First-principles data

Compound, Symmetry, System, Functional, Remark, Ionization energy [eV], expt.
S4 Se2 W3, Cm, "nanosheet, number of layers: 2", HSE06@PBE, doubtful, 5.8, -
Al3 As1 Ga1 P3(11-20) surface, R3m, 7.8 Å thick, HSE06, -, 6.0, -
ferroelectric orthorhombic HfO2(100) surface, -, 13.2 Å thick, PBE, -, 7.0, -
O2 Ti1(010) surface, Pnma, 3.8 Å thick, RPBE, -, 7.7, "O2 Ti1 (anatase, I41/amd): ionisation energy = 7.3 eV (valence band maximum relative to vacuum)"
CdHgZnTe3, Cm, "(010) surface, 9.2 Å film", PBEsol, -, 5.2, -
CuPt-ordered InP0.5As0.5(11-20) surface, -, 6.3 Å thick, PBEsol, -, 5.1, -
In1 Sb1, -, "(110)-oriented film, t ≈ 9 Å, outermost Sb atoms replaced with P", PBEsol, -, 4.9, -
M'-YTaO4(010) surface, -, 5.4 Å thick, HSE06@PBE, -, 8.9, -
In2SeS, R3m, "sheet, 2 layers", PBE+D3(BJ), -, 5.8, -
WZ AlAs(11-20) surface, -, 10.0 Å thick, PBEsol, -, 5.5, AlAs (F-43m): ionisation energy = 6 eV
Al2 As3 In3 P2(010) surface, Cm, 8.3 Å thick, PBEsol, -, 5.3, -
ZrO2, Pca21, "(100) surface, 8.0 Å film", PBE, "doubtful: the cells may differ in a second way, such as a distortion that only some of them made, so their differences needn't come from the stated change", 7.1, -
Ga2 In1 P1 Sb2(010) surface, Imm2, 8.6 Å thick, LAK, -, 4.6, -
rock-salt MgS(001) surface, Fm-3m, 10.4 Å thick, HSE06@PBE, -, 6.3, -
ordered PbS0.4Se0.6(100) surface, I4/mmm, 8.5 Å thick, PBE, -, 4.5, -
Al1 As2 In2 Sb1(010) surface, Imm2, 8.6 Å thick, HSE06, -, 5.1, -